Computed values

BaSnS3 [Pnma], barium-on-tin antisite by r2SCAN+rVV10 with HSE06 band edges (remark: further charges may be stable) → zero-phonon transition energy for hole capture by the q = -2 defect 1.00 eV, reorganization energy for hole capture by the q = -2 defect 0.33 eV, mean phonon energy Eph for capture of a hole by the -2 charge state 17 meV, lower-bound estimate of the Huang–Rhys parameter S for hole trapping in charge state -2 19.6, classical hole capture barrier from the configuration coordinate diagram (initial charge -2) 0.35 eV, vertical emission energy for radiative hole capture by the -2 state 0.68 eV
InSiS3 [C2/m], substitutional oxygen impurity at the sulfur site, site 4i at 0.31 0 0.11 by r2SCAN+rVV10 with HSE06 band edges (remark: further charges may be stable) → charge-state transition level (+2/0) referenced to the VBM 0.52 eV, charge-state transition level (+2/0) under the CBM 1.77 eV
BaPd2S4 [P21/m], (0 0 1) face, terminated by half a layer of Ba2S2, with S beneath by r2SCAN → E_surf 0.61 J m-2
SnI2 [C2/m], (001) surface, ending in half a plane of Sn over I, from the bulk band edges by HSE06 → E_vac − E_CBM 3.36 eV
CaBi2HfO6 [R3], interstitial H by HSE06 → charge-state transition level (+1/−1) referenced to the VBM 2.92 eV, charge-state transition level (+1/−1) under the CBM 1.37 eV
InAl2P3 [Cc], Co on In's site by r2SCAN with HSE06 band edges → emission bandwidth at 300 K for electron capture by a center of charge 0 0.23 eV
chalcopyrite magnesium silicon arsenide, substitutional neodymium impurity at the magnesium site, in the growth that favours it most by r2SCAN with HSE06 band edges → formation energy (charge +1, Fermi level at VBM) 1.10 eV, formation energy (charge 0, Fermi level at VBM) 2.79 eV, formation energy (charge -1, Fermi level at VBM) 4.69 eV, formation energy (charge -2, Fermi level at VBM) 7.21 eV
YSc6Zr [P-6m2], (10-10) face, terminated by 2 Sc, with YSc beneath by r2SCAN → WF 3.56 eV